DFT results

Formula & Space group & System & Method & out-of-plane strain ε⊥ for the (010) orientation [%] \\
\hline
Au2CuSn4 & C2/m & +3% biaxial strain in the (010) plane & r²SCAN & -3.632 \\
SrAg2GeS2Se2 & P1 & -2% biaxial strain in the (010) plane & r²SCAN & 3.234 \\
AgCu2O4 & Imma & -1% biaxial strain in the (010) plane & r²SCAN & 0.582 \\